According to r2SCAN+rVV10, Hf(NMe2)4* on bare Mo(110) (coverage 0.89 per nm², intact) has a shortest Hf_ads–Mo_surf bond distance of 2.95 angstrom, a shortest N_ads–Mo_surf bond distance of 2.30 angstrom, a largest Hf-N bond length change, adsorbed minus free molecule of 0.143 angstrom, a largest C-N bond length change, adsorbed minus free molecule of 0.026 angstrom and a largest C-H bond length change, adsorbed minus free molecule of 0.023 angstrom.